According to RPBE on rescaled PBEsol geometries, (0001) cleavage with Mg replacing Co atoms at the fracture plane in Co (P6_3/mmc) (Mg areal density 4.78 nm⁻², i.e. 1 per 4 in-plane primitive cells, uncharged cell, interlayer spacing 1.98 Å at the cut) (remark: the same calculation in PBEsol missed its lab check) has a segregation energy per Mg atom from the bulk to the relaxed fracture surface (negative for an embrittler) of -1.27 eV and a relaxed (W_sep − W_sep,pure)/W_sep,pure of -24.4 %.

According to PBEsol on rescaled r2SCAN geometries, (111) cleavage with Mg replacing Si atoms at the fracture plane in Si (Fd-3m) (Mg areal density 1.95 nm⁻², i.e. 1 per 4 in-plane primitive cells, uncharged cell, interlayer spacing 2.36 Å at the cut) (remark: not checked against measurements; may depend on the slab's thickness; less certain, as the guest may lift the face's reconstruction) has a segregation energy per Mg atom from the bulk to the relaxed fracture surface (negative for an embrittler) of -2.36 eV, a relaxed (W_sep − W_sep,pure)/W_sep,pure of -26.1 % and an energy per unit cross-sectional area to cleave into two relaxed surfaces of 2.10 J/m2.